Calculated properties

[r2SCAN] S substituting for Ru at the Σ5 (210)[001] symmetric tilt grain boundary in CsCl-type RuAl, 0.84 solute atoms per nm²: shortest sulfur-ruthenium distance = 2.29 Å, shortest sulfur-aluminum distance = 2.51 Å, solute-induced expansion normal to the boundary (relative to the clean boundary) = -0.04 Å
[r2SCAN] a-InGaZnO (In:Ga:Zn = 10:1:1), O atom (bonded to 2 In and 1 Zn; 2.76 Å from the defect) at an O vacancy (charge 0; the missing O was bonded to 2 In and 1 Zn; nearest metals In at 1.7 Å, In at 1.9 Å, Zn at 2.1 Å, In at 3.4 Å and In at 3.5 Å) (remark: not checked against measurements; a learned potential made the glass; it may ionize in a larger cell; with the core hole its sign may differ): O 1s BE shift (initial state only) vs. mean O BE of the defect-free film = -0.36 eV, initial-state contribution to the O 1s binding energy shift, referenced to the same atom with no defect present = 0.33 eV